Simulation summary

amorphous InGaZnO4 (cooled at 270 K/ps), In atom (neighbours O at 2.05, 2.05, 2.13, 2.33 and 2.34 Å; nearest metal Zn at 2.91 Å; 7.47 Å from the defect) at an O vacancy holding one H (charge 0; as H on metal; the missing O was bonded to 1 In, 1 Ga and 1 Zn; nearest metals Zn at 1.4 Å, Ga at 2.0 Å, In at 3.0 Å, In at 3.2 Å and Ga at 3.3 Å)
functional: LAK on r²SCAN geometries
remark: a learned potential made the glass; it may ionize in a larger cell; this form is never the stable one in HSE06
net s spin on the atom (in its PAW sphere): 0.004 electrons
net p spin on the atom (in its PAW sphere): 0.001 electrons
net d spin on the atom (in its PAW sphere): 0.000 electrons